Simulation summary

Formula & Symmetry & Case & Functional & Volume [Å³/atom] \\
\hline
KMg3ZnPAs2 & Pmm2 & - & PBEsol & 23.2 \\
ordered Ba₀.₇₅Ca₀.₂₅ & P-6m2, #187 & - & vdW-DF3-opt1 & 51.8 \\
2H-gallium(III) antimonide & - & - & PBEsol & 28.5 \\
chalcopyrite CuBSe₂ & I-42d, #122 & +1.5% (001) biaxial strain & r²SCAN+D3(BJ) & 16.9 \\
Ra2Be4AsP3 & Amm2 & - & LDA & 18.1 \\
ordered Ta₀.₂₅Nb₀.₇₅Mo & Pmmm, #47 & - & PET-OMat-S (machine-learned potential) & 16.9 \\
FrLiHgS₂ & I-4m2, #119 & - & r2SCAN & 26.7 \\
ScYO₂ & R-3m, #166 & - & PBEsol & 15.2 \\
ordered Ba₀.₂₅Ca₀.₇₅S & Cmmm, #65 & - & PET-MAD-S 1.6 (machine-learned potential) & 25.7 \\
SnSi₆C & P-42m, #111 & -2.4% (001) biaxial strain & MS2 & 18.0 \\
V₂Ir₃Al & P4/mmm, #123 & - & SevenNet-l3i5 (machine-learned potential) & 14.0 \\
RhP (rhodium monophosphide) & Cmcm, #63 & - & PBEsol & 15.1 \\